Computed values

Q: What does r²SCAN give for ordered Ga$_{0.5}$Al$_{0.5}$As (space group P3m1, no. 156) ((0001) in-plane biaxial strain of +1.5%)?
A: The lowest optical phonon at the zone centre (negative if imaginary) is 69.33 cm⁻¹, the mean lattice thermal conductivity at 300 K is 40.58 W/(m K), the lattice thermal conductivity across the c axis at 300 K is 43.83 W/(m K) and the mean lattice thermal conductivity at 300 K with a single isotope of each element is 41.44 W/(m K).
Measurements on unstrained Ga0.5Al0.5As (alloy, F-43m) find a thermal conductivity of 11 W/(m K) (alloy).

Task: estimate the GGA-PBEsol result for BaYTe2F (space group P4/mmm).
Answer: lowest optical phonon at the zone centre (negative if imaginary) 37.92 cm⁻¹

Task: estimate the BEEF-vdW result for 1T-NbTe2 (space group P-3m1) (at 1 GPa).
Answer: lowest optical phonon at the zone centre (negative if imaginary) 105.7 cm⁻¹

Task: estimate the GGA-PBEsol result for ordered Sc$_{0.25}$In$_{0.5}$Ga$_{0.25}$N (space group Pmm2, no. 25).
Answer: lowest optical phonon at the zone centre (negative if imaginary) -106.1 cm⁻¹

Task: estimate the GGA-PBEsol result for InGaS2Se (space group Cm).
Answer: lowest optical phonon at the zone centre (negative if imaginary) 29.02 cm⁻¹

Task: estimate the GGA-PBEsol result for TiO$_2$ (titanium dioxide) (space group Pna2$_1$, no. 33) (lattice fixed to that of GeO$_2$).
Answer: lowest optical phonon at the zone centre (negative if imaginary) 59.99 cm⁻¹

Task: estimate the r²SCAN result for SrRu3Ga2 (space group P6/mmm) (remark: doubtful).
Answer: lowest optical phonon at the zone centre (negative if imaginary) 64.84 cm⁻¹

Task: estimate the r²SCAN result for AcBr$_2$I (space group Cmcm, no. 63).
Answer: lowest optical phonon at the zone centre (negative if imaginary) 40.19 cm⁻¹, mean electronic relative permittivity 4.276 and long-wavelength refractive index (mean over directions) 2.068

Q: What does r²SCAN give for monoclinic barium bismuthate (space group C2/m, no. 12) ((001) in-plane biaxial strain of +1%)?
A: The lowest optical phonon at the zone centre (negative if imaginary) is 39.37 cm⁻¹.

Task: estimate the GGA-PBEsol result for BaCaMgTe3 (space group Cmcm) (-1.5% biaxial strain in the (100) plane).
Answer: lowest optical phonon at the zone centre (negative if imaginary) 26.00 cm⁻¹, mean electronic relative permittivity 7.055 and long-wavelength refractive index (mean over directions) 2.656

Task: estimate the GGA-PBEsol result for RbK2LaCl6 (space group R3) (+3% uniaxial strain along [0001]).
Answer: lowest optical phonon at the zone centre (negative if imaginary) 50.37 cm⁻¹, mean electronic relative permittivity 2.443, long-wavelength refractive index (mean over directions) 1.563 and birefringence (extraordinary less ordinary index) -0.001

Task: estimate the GGA-PBEsol result for MgIn$_2$Te$_4$ (magnesium indium telluride) (space group P$\bar{4}$2m, no. 111).
Answer: lowest optical phonon at the zone centre (negative if imaginary) 39.44 cm⁻¹